Computed values

When Bi2Sb3GaTe9 (Cm, #8) is calculated with rVV10, the cell volume per atom is 34.1 Å³ per atom. We ran DFT-HSE06 on Sr6Co2C6P5N (Pm, #6) and found that its reciprocal of the direction-averaged inverse hole effective mass is 0.881 m₀ and its mixing enthalpy with respect to P63/m Sr3CoC3N3 and P63/m Sr3CoC3P3 is 5.999 meV per atom. When the (100) surface of HfTa2Ge2 (P4/mbm) (13.9 Å film) is calculated with MACE-MPA-0 (machine-learned potential), the E_surf is 1.99 J/m2. We ran DFT-HSE06 on VRhAs (Pnma, #62) and found that its electronic density of states near the Fermi level (within about 0.4 eV) is 0.433 states/eV per atom, its degree of spin polarisation around EF is -4.23 % and its max. atomic spin moment ms is 1.903 μB. We ran DFT-PBEsol on the (10-10) SrPdIn surface (P-62m, #189) (13.0 Å film) and found that its E_surf is 0.84 J/m2. When the (10-10) LaIr2PdAl4 surface (R-3m, #166) (4.9 Å film) is calculated with r2SCAN+SOC (remark: doubtful), the electronic density of states near the Fermi level (within about 0.2 eV) is 0.478 states/eV per atom. When an ultrathin sheet of HfZrSe2Te2 (Pm, #6) (2 layers) is calculated with rVV10, the electronic density of states near the Fermi level (within about 0.2 eV) is 0.183 states/eV per atom. We ran DFT-r2SCAN on neutral interstitial Xe (Xe_i) in Cd2Zn2S3Se (P3m1, #156) (32-atom cell, from the pure elements) and found that its E_form is 5.53 eV.